Simulation summary

At the PET-OMAD-S (machine-learned potential) level, Ba₄In₂Te₅Se₃ [P1] shows a K0 of 27 GPa.
According to MVS, Na₂Al₂SSe₃ [C2] has a calculated largest energy gap near the Fermi level of 4.275 eV and a calculated HOMO-LUMO energy gap ΔEHL of 4.275 eV.
At the SevenNet-l3i5 (machine-learned potential) level, the point defect Se_{O} in Cs₃PtO₄ [I4/mmm] (1 out of 16) shows a substitution energy of 0.99 eV.
At the DFT-HSE06 level, the RuRh₄Pt₄(100) surface [I4/mmm] (16.3 Å slab) shows a vacuum work function of 4.75 eV.
At the DFT (LDA) level, the point defect Ag_{Pd} (q = 0) in Pd₂AgZn [Fm3̄m] (32-atom host supercell) shows a D(E) averaged from about 0.4 eV below to about 0.4 eV above EF of 0.262 states/eV per atom.
At the DFT-HSE06 level, Al substituting for Ge in Cr3Ge [Pm-3n] (1 in 8) shows a D(E) averaged from about 0.4 eV below to about 0.4 eV above EF of 0.524 states/eV per atom.
At the WC+SOC level, Ga₃S₄ [I4₁/amd] shows a D(E) averaged from about 0.4 eV below to about 0.4 eV above EF of 0.267 states/eV per atom.
At the DFT-r2SCAN level, the NbCuAl(110) surface [I4mm] (12.2 Å slab) shows a calculated E_gap of 0.00 eV.
At the rVV10 level, the point defect Sb_{Zr} in Tl₂ZrS₃ [P2₁/m] (1 out of 4) shows a substitution energy of 4.56 eV.
According to r2SCAN+rVV10, the LiYbPb(112̄0) surface [P6̄m2] (9.7 Å slab) has a vacuum work function of 3.55 eV.
At the DFT-PBEsol level, the point defect Sb_{Sn} (site 2 of 5) in Sn₅Ge₇ [Cm] (1 out of 10) shows a D(E) averaged from about 0.4 eV below to about 0.4 eV above EF of 0.217 states/eV per atom.
According to DFT-PBEsol, the point defect P_{N} (site 6 of 6) in HfZr₄NbN₆ [P3m1] (1 out of 18) has a D(E) averaged from about 0.4 eV below to about 0.4 eV above EF of 0.341 states/eV per atom.
According to mBJ, Ge substituting for N (3-fold site) in Si2CN4 [Pc] (1 in 16) (remark: doubtful) has a calculated largest energy gap near the Fermi level of 2.840 eV.
According to DFT-PBEsol, the Y₃NiZn₂Al₃(101̄0) surface [P6̄2m] (6.0 Å slab) has a surface energy σ of 1.46 J/m².
According to DFT-PBEsol, NiV₂O₆ [Amm2] has a formation energy of -1.90 eV atom⁻¹.
According to r2SCAN+D3(BJ)-ATM, the (100) surface of Pd2CuAl [I4/mmm] (6.0 Å film) has a surface energy σ of 1.90 J/m².
At the DFT-r2SCAN level, Ge substituting for Al (site 1 of 3) in Ga3Al3P4Sb2 [Cm] (1 in 9) shows a cell length a of 13.32 Å, a b lattice parameter of 4.040 Å, a cell parameter along the c axis of 11.38 Å, an average distance from the dopant site to its 4 nearest neighbors of 2.512 Å and a relative change in mean atomic volume of 0.397 %.
According to PET-OMAD-S (machine-learned potential), W substituting for Mo (site 2 of 2) in Mo2Ir5Pt [Amm2] (1 in 8) has a substitution energy of -0.05 eV.
At the DFT-r2SCAN level, the point defect Oᵢ (q = 0) in Li₃BaNb₄O₁₂ [Im3̄] (40-atom host supercell) shows a D(E) averaged from about 0.4 eV below to about 0.4 eV above EF of 0.000 states/eV per atom.
At the DFT-PBEsol level, the point defect As_{Sb} in Ni₂Sn₂Sb [P1̄] (1 out of 6) shows a substitution energy of -0.06 eV.
At the DFT-PBEsol level, the point defect Cu_{Cr} in MoCrC₂ [P6₃/mmc] (1 out of 8) (remark: doubtful) shows a D(E) averaged from about 0.4 eV below to about 0.4 eV above EF of 0.534 states/eV per atom, a spin polarization P close to the Fermi level of -0.85 %, a total spin moment per cell of 4.321 Bohr magnetons and a largest local spin magnetic moment μ_spin of 1.114 Bohr magnetons.
According to DFT-PBEsol, the point defect V_{Np} (q = 0) in NpS [Pm3̄m] (32-atom host supercell) has a mean outward displacement of first-shell atoms from the defect site of 0.076 Å and a displacement d_max of the most displaced host atom of 0.174 Å.
At the MACE-MPA-0+D3(BJ) (machine-learned potential) level, Al3As2Sb [P63mc] shows a formation energy of -0.28 eV atom⁻¹.
According to DFT-HSE06, Al₂₇CuNi₁₇ [R3m] has a D(E) averaged from about 0.4 eV below to about 0.4 eV above EF of 0.207 states/eV per atom.